bare TiSi2 (C54) (001), MoO2Cl2 adsorbed on a full inhibitor layer of trimethoxy(propyl)silane (bound by Si(nPr)(OMe)3 → SiC5H13O2* + CH3O*; 1.3 per nm²), 1.57 nm² periodic slab model by r2SCAN+rVV10 (remark: not checked against measurements; includes a rearrangement of the surface; the slab has a lower form) -> molecular adsorption energy (negative if bound) -4.86 eV
monolayer MoS2, with one top S in 16 missing, etch step SOCl2(g) → Cl (on 3 Mo) + SOCl (near the surface, with no covalent bond to it) (SOCl2 breaking its S-Cl bond), lateral cell size: 1.40 nm² by r2SCAN+rVV10 -> change in the cell's outward dipole (at the transition state, from the surface before the step) 0.02 e Å
a-HfO2 with an OH site density of 6.7 sites/nm², tetrakis(dimethylamido)hafnium adsorbed on a full inhibitor layer of 1,2,4-triazole (bound by triazole + OH* → C2H2N3* + H2O; 4.2 per nm²), 1.19 nm² periodic slab, gas held at 10 Pa by transition-state theory on rev-vdW-DF2//r2SCAN+rVV10 (remark: not checked against measurements; one patch of a glass that a learned potential made; with estimated vibrations) -> log10 of the equilibrium fractional coverage by the intact molecule, ignoring reactions (250 °C) -7.5
a 5-atom Zn cluster on bare AlN(10-10), unreacted with the surface by DFT-PBEsol (remark: the same calculation in r2SCAN+rVV10 missed its lab check) -> energy of the heaped or upright form less the flat-lying form 0.55 eV
formation of cyclo[CCCH2CHCHCCH2CH]* and H* from cyclo[CCCH2CHCHCHCH2CH]* on the Rh(111) facet by optB88-vdW//rev-vdW-DF2 (remark: not checked against measurements) -> reaction energy (each species adsorbed separately) 0.08 eV
amorphous WO3 surface bearing 4.1 OH groups per square nanometer, a model of the native oxide on W metal, reaction O-H* + MoCl5 → O-MoCl4* + HCl at a full inhibitor layer of (dimethylamino)trimethylsilane (bound by SiMe3(NMe2) + H* → SiC3H9* + C2H7N; 2.7 per nm²), less one molecule per cell,, 1.46 nm² periodic slab, gas held at 10 Pa by transition-state theory on r2SCAN+rVV10 (remark: not checked against measurements; a product has no bond to the surface, and might desorb; a surface atom is drawn up, over an unknown barrier; may be too low, as electrons probably enter the slab's coarsely sampled conduction band; one patch of a glass that a learned potential made; with estimated vibrations) -> Arrhenius activation energy of desorption of the gaseous product (400 °C) 0.29 eV, log10 of the prefactor of desorption of the gaseous product in s⁻¹ (400 °C) 14.7, log10 of the rate constant of desorption of the gaseous product in s⁻¹ (400 °C) 12.5
gaseous GeH2Et, name: ethyldihydridogermanium by ωB97M-V//ωB97X-D3(BJ) (remark: not checked against measurements) -> vertical ionization energy 7.94 eV, adiabatic ionization energy 7.12 eV, vertical electron affinity 0.81 eV, adiabatic electron affinity 1.48 eV, anion vertical detachment energy 1.95 eV
dissociative electron attachment to gas-phase SbOBr3 yielding SbBr3⁻ + O by PBE0-D3(BJ)//ωB97X-D3(BJ) (remark: not checked against measurements) -> thermochemical threshold energy at 0 K 0.21 eV
the gas-phase protolysis Ir(acac)(cod) + HCl → Ir(cod)Cl + Hacac, Hacac: acetylacetone (enol), acac: acetylacetonate, cod: 1,5-cyclooctadiene by ωB97M-V//ωB97X-D3(BJ) (remark: this method missed its lab check on transition metals' reaction enthalpies) -> reaction enthalpy at 298 K 69.7 kJ/mol, Gibbs energy of reaction at 100 °C and 1 bar 47.3 kJ/mol, Gibbs energy of reaction at 200 °C and 1 bar 41.1 kJ/mol, Gibbs energy of reaction at 300 °C and 1 bar 35.0 kJ/mol, Gibbs energy of reaction at 400 °C and 1 bar 29.1 kJ/mol
(Ca, Ta)-codoped w-GaN with Ca on 16.7% and Ta on 8.33% of cation sites, zero stress, single Ga36Ca8Ta4N48 SQS, monodomain state by DFT (LDA) (remark: the same calculation in r2SCAN+rVV10 missed its lab check) -> piezoelectric constant d33 7.5 pm/V, piezoelectric constant d31 -3.3 pm/V, piezoelectric constant d15 -5.1 pm/V, piezoelectric constant d33,f of a clamped film (along c) 4.60 pm/V
amorphous In-Zn oxide (In:Zn = 1:5), O vacancy (charge +1; the missing O was bonded to 1 In and 4 Zn; nearest metals Zn at 2.0 Å, Zn at 2.0 Å, Zn at 2.0 Å, In at 2.5 Å and Zn at 2.7 Å) by LAK on r2SCAN geometries (remark: not checked against measurements; a learned potential made the glass; it may ionize in a larger cell; this form is never the stable one in HSE06) -> standard deviation of the whole ESR pattern from In, Ga and H hyperfine splittings 9.7 mT, standard deviation of the whole ESR pattern from In, Ga and H hyperfine splittings (without the nucleus that adds most) 7.0 mT, participation ratio of the spin (as a share of a cell of about 150 atoms) 0.099
the gas-phase ion-pair formation e⁻ + Zn(OiPr)2 → Zn(OiPr)⁻ + OiPr⁺ (rearranged) + e⁻ by PBE0-D3(BJ)//ωB97X-D3(BJ) (remark: not checked against measurements) -> thermochemical threshold energy at 0 K 7.49 eV
amorphous SiO2 with a surface Si-CH3 density of 4.1 nm⁻², C atom (in a molecule with no bond to the surface; bonded to 3 H and N; one of 4 alike) of intact adsorbed Hf(NEtMe)4, adsorbed at an areal density of 0.69/nm² by r2SCAN+rVV10 (remark: one small patch, and a learned potential made the glass) -> shortest bond length C-H 1.09 Å, longest bond length C-H 1.10 Å, bond length C-N 1.45 Å, height above the adsorbate-free surface's top heavy atom 4.6 Å
Lu⁺ + S⁻ ion-pair channel in gas-phase electron–LuS collisions by ωB97M-V//ωB97X-D3(BJ) (remark: not checked against measurements) -> thermochemical threshold energy at 0 K 8.13 eV
fluorinated β-Ga2O3(010) with 11.6 F/nm², ligand transfer F* + TiCl4 → Cl* + TiFCl3, which hands Cl to a top Ga atom (originally bonded to 3 F and 2 O), in-plane supercell area: 1.37 nm2 by ωB97M-V//r2SCAN+rVV10 (remark: r2SCAN+rVV10 missed its lab check on barriers; a higher saddle may lie on the way; a lower path may exist; the saddle may be that of another motion; the surface is metastable, as it has a lower form) -> activation barrier (from the adsorbed state) 0.54 eV, transition-state energy (relative to the separated reactants) -0.90 eV, reverse barrier (from the adsorbed products) 0.99 eV, overall barrier (largest rise from any state to a later one, desorption included) 1.27 eV
low-density amorphous InGaZnO4 (5.53 g/cm³), Ga atom (bonded to 4 O; 3.98 Å from the defect) at an O vacancy holding two H (charge +2; as one H on metal and a hydroxyl; the missing O was bonded to 1 In and 2 Ga; nearest metals Ga at 1.7 Å, In at 2.2 Å, Ga at 2.5 Å, Zn at 3.0 Å and Ga at 3.5 Å) by DFT (r2SCAN) (remark: such values missed their lab check; a learned potential made the glass) -> quadrupole coupling C_Q of ⁷¹Ga -23.8 MHz, field-gradient asymmetry η 0.61
AlH(CH3)2* on Al-terminated θ-CuAl2(001) with 21.9 Cu* per nm² already present, periodic surface cell of 1.46 square nanometres by rev-vdW-DF2 (remark: this method missed its lab check on clean surfaces; the surface itself rearranges; the layer rearranges into a lower form than its reference; it may split as it lands; the layer has a lower arrangement that the search missed; the layer is metastable) -> adsorption energy (negative if bound) -2.38 eV, change in adsorption energy from the clean surface (positive if weaker) -0.85 eV
TiC (space group Fm-3m), randomly placed Si atoms on Ti sites, 5.8 per 100 lattice sites, or 12% of the Ti sites, atoms at rest, averaged over directions by r2SCAN + Kubo-Greenwood on PBEsol geometries (remark: not checked against measurements; over 15% unsure, as the sampled cells differ; the extrapolation to zero broadening is over 20% unsure; the cells have too few levels near the Fermi level for a sure extrapolation; may be somewhat high, as the method gives the perfect crystal a resistivity too; functionals differ widely on it) -> residual resistivity 20.7 μΩ cm, residual resistivity per defect concentration 3.6 μΩ cm per % of sites
Cl on O's site in amorphous In-Ga-Zn oxide (In:Ga:Zn = 1:3:2), at an O site originally bonded to Ga at 1.89 Å, Zn at 1.99 Å, Zn at 1.99 Å, Zn at 2.00 Å by DD-PBE0 (remark: a learned potential made the glass; not checked against measurements; one site in one model; includes a lasting rearrangement of the glass) -> reaction energy of filling the O vacancy (negative if favourable) (from ½Cl2, charge 0 when empty and +1 when filled, Fermi level at the conduction band minimum) -1.42 eV, reaction energy of filling the O vacancy (negative if favourable) (from ½Cl2, charge +2 when empty and +1 when filled, Fermi level at the conduction band minimum) -1.96 eV
Sb(SH)2⁺ + SH + 2e⁻ channel in electron ionization of gas-phase Sb(SH)3 by CCSD(T)//ωB97X-D3(BJ) (remark: not checked against measurements) -> thermochemical threshold energy at 0 K 9.81 eV
Ta(CH3)2Cl2/TaSi2(10-12) (Si-terminated) by RPBE//rev-vdW-DF2 (remark: the same calculation in rev-vdW-DF2 missed its lab check; the surface itself rearranges; some starts fell apart, so it may be short-lived) -> formation energy (against Ta(s), CH4(g), HCl(g) and H2(g)) 0.28 eV
isolated ruthenium adatom on an unsupported 2H-WSe2 monolayer by dielectric-dependent range-separated hybrid r2SCAN (remark: the same atoms are lower as another defect; such values missed their lab check) -> transition level above valence band (+1/0) 0.84 eV, transition level below conduction band (+1/0) 1.74 eV, transition level relative to the vacuum level (+1/0) -4.93 eV, transition level above valence band (0/-1) 2.07 eV, transition level below conduction band (0/-1) 0.51 eV, transition level relative to the vacuum level (0/-1) -3.70 eV
gas-phase dissociation InH(OiPr)⁺ → InH⁺ + OiPr by ωB97M-V//ωB97X-D3(BJ) (remark: not checked against measurements) -> dissociation energy at 0 K 3.20 eV
vacancy-compensated Lu-doped ZrO2 (monoclinic, P21/c) with 6.25% Lu on cation sites and 1.56% vacancies on O sites, film constrained in plane to the (001) net of the polar phase, biaxially strained by +2%, own lowest-energy orientation, alloy modeled by one Zr30Lu2O63 SQS by DFT (r2SCAN) (remark: not checked against measurements) -> shortest edge of the pseudocubic cell 5.180 Å, middle edge of the pseudocubic cell 5.184 Å, longest edge of the pseudocubic cell 5.395 Å